HSE06 gives an arsenic atom occupying an oxygen lattice site (As_O) in monoclinic HfO₂ (charge 0, spin 1/2, on the O site with 3 Hf at a mean 2.08 Å, about C1 symmetry, nucleus: O with 3 Hf at 2.02 to 2.27 Å, 2.64 Å from the atom with the most spin) (remark: this charge is never the stable one) a Fermi contact hyperfine coupling a_iso of ¹⁷O of -19.9 MHz, a ¹⁷O dipolar hyperfine coupling T (A∥ = a_iso + 2T) of -11.0 MHz, an electric quadrupole interaction constant eQV_zz/h of O-17 of 0.81 MHz, a quadrupole asymmetry parameter of 0.53, a spin-up minus spin-down electron count in the atom's Voronoi cell of 0.070 electrons and a s-orbital spin population in the atom's PAW sphere of 0.003 electrons. HSE06 predicts that a fluorine–nitrogen defect pair (F_O–N_O) in bixbyite In₂O₃ [Ia-3, cubic] (charge +1, spin 1/2, about C1 symmetry, nucleus: O with 4 In at 2.11 to 2.26 Å, 2.91 Å from the atom with the most spin) has a Fermi contact hyperfine coupling a_iso of ¹⁷O of -7.76 MHz, a ¹⁷O dipolar hyperfine coupling T (A∥ = a_iso + 2T) of -7.09 MHz, an electric quadrupole interaction constant eQV_zz/h of O-17 of -2.33 MHz, a quadrupole asymmetry parameter of 0.84, a spin-up minus spin-down electron count in the atom's Voronoi cell of 0.037 electrons and a s-orbital spin population in the atom's PAW sphere of 0.001 electrons. PBEsol on HSE06 geometries gives Ga on Si's site next to N on O's site in α-quartz SiO2 [P3221] (charge -1, spin 1/2, about C1 symmetry, nucleus: O with 2 Si at 1.61 to 1.63 Å, 2.68 Å from the atom with the most spin) a Fermi contact hyperfine coupling a_iso of ¹⁷O of -2.41 MHz, a ¹⁷O dipolar hyperfine coupling T (A∥ = a_iso + 2T) of -7.96 MHz, an electric quadrupole interaction constant eQV_zz/h of O-17 of -4.80 MHz and a spin-up minus spin-down electron count in the atom's Voronoi cell of 0.045 electrons. r2SCAN on HSE06 geometries predicts that a hydrogen–oxygen defect pair (Hᵢ–Oᵢ) in sapphire (Al₂O₃) (charge 0, spin 1/2, about C1 symmetry, nucleus: O with 1 H at 1.00 Å and 2 Al at 1.82 to 1.95 Å, part of the defect, 1.86 Å from the atom with the most spin) (remark: this charge is never the stable one; in a test radical the isotropic part was over 25% off the all-electron value) has a Fermi contact hyperfine coupling a_iso of ¹⁷O of -102 MHz and a ¹⁷O dipolar hyperfine coupling T (A∥ = a_iso + 2T) of -66.6 MHz. r2SCAN on HSE06 geometries gives an antimony atom occupying a zirconium lattice site (Sb_Zr) in baddeleyite (ZrO₂) (charge 0, spin 1/2, about C1 symmetry, nucleus: O with 3 Zr at 2.15 to 2.27 Å and 1 Sb at 2.28 Å, 2.28 Å from the atom with the most spin) (remark: this charge is never the stable one; in a test radical the isotropic part was over 25% off the all-electron value) a Fermi contact hyperfine coupling a_iso of ¹⁷O of -45.6 MHz and a ¹⁷O dipolar hyperfine coupling T (A∥ = a_iso + 2T) of -8.69 MHz. HSE06 predicts that a nickel atom occupying a gallium lattice site (Ni_Ga) in β-Ga₂O₃ (charge -1, spin 1, on the Ga site with 6 O at a mean 2.00 Å, about Cs symmetry, nucleus: O with 3 Ga at 1.84 to 2.03 Å and 1 Ni at 2.06 Å, 2.06 Å from the atom with the most spin) has a Fermi contact hyperfine coupling a_iso of ¹⁷O of -19.5 MHz, a ¹⁷O dipolar hyperfine coupling T (A∥ = a_iso + 2T) of -4.45 MHz, an electric quadrupole interaction constant eQV_zz/h of O-17 of -3.09 MHz, a quadrupole asymmetry parameter of 0.81, a spin-up minus spin-down electron count in the atom's Voronoi cell of 0.040 electrons and a s-orbital spin population in the atom's PAW sphere of 0.004 electrons. r2SCAN on HSE06 geometries predicts that an antimony atom occupying a silicon lattice site (Sb_Si) in sinoite (Si₂N₂O) (charge 0, spin 1/2, about C1 symmetry, nucleus: O with 1 Si at 1.64 Å and 1 Sb at 1.98 Å, 1.98 Å from the atom with the most spin) (remark: in a test radical the isotropic part was over 25% off the all-electron value) has a Fermi contact hyperfine coupling a_iso of ¹⁷O of -121 MHz and a ¹⁷O dipolar hyperfine coupling T (A∥ = a_iso + 2T) of -37.3 MHz. PBEsol on HSE06 geometries predicts that a nitrogen–vacancy defect pair (N_O–Vac_O) in ZnO (charge 0, spin 1/2, about Cs symmetry, nucleus: O with 4 Zn at 1.94 to 1.99 Å, 1.94 Å from the atom with the most spin, mean of 2 alike, the higher in isotropic coupling's size of 2 such) (remark: this charge is never the stable one) has a Fermi contact hyperfine coupling a_iso of ¹⁷O of -16.2 MHz, a ¹⁷O dipolar hyperfine coupling T (A∥ = a_iso + 2T) of -3.65 MHz, an electric quadrupole interaction constant eQV_zz/h of O-17 of -0.91 MHz and a spin-up minus spin-down electron count in the atom's Voronoi cell of 0.026 electrons. PBEsol on HSE06 geometries predicts that a nitrogen atom occupying an oxygen lattice site (N_O) in MgO (charge +1, spin 1, about D3d symmetry, nucleus: O with 6 Mg at 2.10 to 2.15 Å, 2.92 Å from the atom with the most spin, mean of 6 alike) has a Fermi contact hyperfine coupling a_iso of ¹⁷O of -2.53 MHz, a ¹⁷O dipolar hyperfine coupling T (A∥ = a_iso + 2T) of -5.82 MHz, an electric quadrupole interaction constant eQV_zz/h of O-17 of -1.21 MHz and a spin-up minus spin-down electron count in the atom's Voronoi cell of 0.071 electrons.